DFT results

Formula; System; Theory; Remark; Result
a-HfO2 surface covered with fluorine at 6.7 atoms/nm²; reaction MoO2Cl2 → MoO2Cl* + Cl*, 1.19 nm² cell; HSE06-D3(BJ)//r2SCAN+rVV10; "r2SCAN+rVV10 missed its lab check on barriers; one patch of a glass that a learned potential made; the slab has a lower form"; transition-state energy (relative to the separated reactants) -0.14 eV
Ru(0001) (clean surface); "reaction Hf(NMe2)4 → C8H23HfN4* + H* (by C-H scission; Hf(NMe2)4 = tetrakis(dimethylamido)hafnium) at a full inhibitor layer of 1-hexene (bound by BuCHCH2 → C6H11* + ½ H2; 4.4 per nm²), 1.57 nm² cell"; r2SCAN+rVV10; "not checked against measurements; the inhibitors move aside, over an unknown barrier"; "transition-state energy (relative to the separated reactants) 1.69 eV; activation barrier (from the adsorbed state) 2.42 eV; shift of the transition-state energy by the inhibitor (inhibited less uninhibited surface, each at its best site) 5.27 eV; reaction energy (from the separated reactants to the adsorbed products) 0.89 eV"